Simulation summary

bare (100) face of TiN, tris(acetylacetonato)iridium adsorbed, simulation cell cross-section 1.78 nm²; transition-state theory on optB88-vdW//r2SCAN+rVV10 (remark: not checked against measurements; the adsorbed molecule has a nearly broken bond); Arrhenius activation energy for molecular desorption (250 °C) 3.59 eV; log10 of the rate coefficient for molecular desorption in s⁻¹ at 150 °C -20.8; log10 of the rate coefficient for molecular desorption in s⁻¹ at 250 °C -12.6; log10 of the rate coefficient for molecular desorption in s⁻¹ at 350 °C -7.1; log10 of the rate coefficient for molecular desorption in s⁻¹ at 450 °C -3.1
a-SiO2 (F coverage: 4.1 nm⁻²), reaction F* + Hf(MeCp)2Me(OMe) → Me* + Hf(MeCp)2F(OMe) (Hf(MeCp)2Me(OMe) = methoxo(methyl)bis(methylcyclopentadienyl)hafnium), simulation cell cross-section 1.45 nm²; HSE06-D3(BJ)//r2SCAN+rVV10 (remark: r2SCAN+rVV10 missed its lab check on barriers; a lower path may exist; one patch of a glass that a learned potential made; the slab has a lower form); ΔE‡ relative to the separated reactants 0.27 eV
aminated monoclinic HfO2(001) surface with 3.8 NH2 and 3.8 OH groups per nm² (all in bridging sites), reaction [C6H6N]* + HfCl4 → Cl* + [C6H6N]HfCl3 at a full inhibitor layer of aniline (bound by aniline + NH2* → C6H6N* + NH3; 3.8 per nm²), cell footprint 1.06 nm², gas pressure set to 10 Pa; transition-state theory on rev-vdW-DF2//r2SCAN+rVV10 (remark: not checked against measurements; in the adsorbed product the ligand only bridges to the surface; the slab has a lower form; with estimated vibrations); −kB d ln k_des/d(1/T) of the gaseous product at 250 °C 1.04 eV; decadic logarithm of the rate constant for release of the gaseous product from the surface in s⁻¹ at 250 °C 9.3
Ru (0001), bare, tetrakis(dimethylamido)hafnium adsorbed on a full inhibitor layer of CF3C2H4SH (bound by CF3C2H4SH → C3H4SF3* + ½ H2; 5.7 per nm²), simulation cell cross-section 1.57 nm²; r2SCAN+rVV10 (remark: not checked against measurements); molecular adsorption energy (negative if bound) -0.54 eV
W (110), bare, reaction [C6H6N]* + HfCl4 → Cl* + [C6H6N]HfCl3* at a full inhibitor layer of aniline (bound by aniline → C6H6N* + ½ H2; 2.7 per nm²), cell footprint 1.48 nm², gas pressure set to 10 Pa; transition-state theory on optB88-vdW//r2SCAN+rVV10 (remark: not checked against measurements; from a constrained structure, not a true saddle; with estimated vibrations); log10 k_fwd (k_fwd in s⁻¹, adsorbed reactant) at 250 °C 11.4; common logarithm of the rate coefficient for the reverse process (per second) at 250 °C 8.6; log10 of the forward turnover frequency in s⁻¹ at 250 °C, neglecting the reverse reaction 3.6
Cu (111), bare, HfCl4 adsorbed on a full inhibitor layer of phenol (bound by phenol → C6H5O* + ½ H2; 4.7 per nm²), cell footprint 1.48 nm², gas pressure set to 10 Pa; transition-state theory on optB88-vdW//r2SCAN+rVV10 (remark: not checked against measurements; with estimated vibrations); log10 θ_mol,eq (fractional, non-reactive) at 250 °C -8.4